Computed values

r2SCAN predicts that Heusler LuPd2In in Fm-3m has a compression modulus of 124 GPa.

r2SCAN gives Au₃CaPt₂ in P6/mmm a DOS(EF) (with SOC) of 0.36 per eV per atom.